monoclinic Co₂Pd₃Ni (C2/m) by r²SCAN-L → density of states within about 0.2 eV of the Fermi level 1.024 states/eV per atom, spin polarisation near the Fermi level -73.87 %, largest spin moment on one atom 1.965 μB